First-principles data

Q: What does r2SCAN shifted to the HSE06 gap give for TlCrGeS3 (space group P21/m)?
A: The refractive index at 589 nm at 6° to the c axis is 3.37, the refractive index at 589 nm for light polarized along b is 3.81 and the RI at 589 nm (almost normal to the bc plane) is 3.84.

Q: What does r2SCAN give for Al8Co4Sr (space group I4/mmm, #139)?
A: The optical reflectivity R at 450 nm is 52 %, the optical reflectivity R at 550 nm is 45 %, the optical reflectivity R at 633 nm is 49 % and the optical reflectivity R at 650 nm is 50 %.

Q: What does r2SCAN give for Al2Y3Ge4 (space group P-1, #2)?
A: The number of 4d electrons per yttrium atom in filled states is 2.2, the EF-referenced center of mass of the occupied Y 4d partial DOS is -2.64 eV, the number of 3p electrons per aluminum atom in filled states is 2.0, the EF-referenced center of mass of the occupied Al 3p partial DOS is -4.73 eV, the number of 4s electrons per germanium atom in filled states is 1.3 and the EF-referenced center of mass of the occupied Ge 4s partial DOS is -9.22 eV.

Q: What does r2SCAN+rVV10 give for HgZn3Te4 (space group Pmn21)?
A: The number of 5p electrons per tellurium atom in filled states is 5.0 and the Te 5p-band center vs. VBM (occupied states) is -2.53 eV.